Computed values

Within DFT (LDA), the (100) surface of KLiS (P4/nmm) (12.8 Å film) is found to have an electron affinity of 2.0 eV.
The (100) surface of NaLiZnO2 (C2/m) (21.1 Å film) was studied in DFT (PBEsol), where its electron affinity equals 2.3 eV.